Simulation summary

tetragonal RaAg$_2$O$_4$ (I4$_1$/a, no. 88); r²SCAN; volume: 15.8 Å³/atom
monoclinic Rb$_3$CuMn$_2$Cl$_9$ (C2/m, no. 12); r²SCAN+U; volume: 25.1 Å³/atom
tetragonal Rb$_2$AuF$_5$ (P4/mmm, no. 123); r²SCAN; hole mass (in the ab plane): 34 m_e; hole mass (along c): 0.39 m_e
ScFe3Ge2 (P63/mmc); r²SCAN; permittivity at 633 nm (ε1): -4.0; permittivity at 633 nm (ε2): 20
tetragonal La$_2$Ir$_4$Ge$_3$As (P$\bar{4}$m2, no. 115); r²SCAN; mean Bader charge (La): 1.64 e; mean Bader charge (Ir): -1.01 e; mean Bader charge (Ge): 0.28 e; mean Bader charge (As): -0.09 e
CaIn2Se4 (I422); r²SCAN+rVV10; calculated least direct gap slope with log volume: -0.48 eV; hydrostatic bulk modulus: 35.1 GPa
rhombohedral Rb$_2$Mg$_3$NbF$_{12}$ (R$\bar{3}$m, no. 166); HSE; sizes of the largest moments within atomic spheres (Nb): 0.49 μB
cubic ScMgPtGa (F$\bar{4}$3m, no. 216); r²SCAN; energy of formation: -0.82 eV/atom
orthorhombic ordered Mg$_{2.75}$Zn$_{2.25}$Cu (Cmmm, no. 65); r²SCAN; absorption of a small sphere in water (400 to 700 nm): 7.5 μm²/μm³; absorption of a small sphere in water (700 to 1350 nm): 1.6 μm²/μm³
tetragonal Ni$_2$RuRh (I$\bar{4}$m2, no. 119); r²SCAN; interband ε2 (0.5 eV): 120; interband ε2 (0.75 eV): 90; interband ε2 (1 eV): 82; interband ε2 (1.25 eV): 80; interband ε2 (1.5 eV): 76; interband ε2 (2 eV): 41
cubic Y$_2$Fe$_2$O$_7$ (Fd$\bar{3}$m, no. 227); r²SCAN+U (remark: metallic, and in good metals electrons carry most of the heat); bulk over shear modulus: 2.64; longitudinal sound speed: 7.29 km/s; transverse sound speed: 3.66 km/s; mean sound speed: 4.10 km/s; Debye temperature: 542 K; minimum lattice thermal conductivity: 1.6 W/(m K)
monoclinic SrPt(PO$_4$)$_2$ (C2/m, no. 12); r²SCAN shifted to the HSE06 gap; onset of direct absorption at 1 per μm: 3.94 eV; calculated onset above band gap: 0.51 eV; onset of direct absorption at 10 per μm: 4.86 eV; direct absorption at 589 nm: 0.00 per μm; efficiency of an ideal solar cell 0.5 μm thick by direct absorption: 0.1 %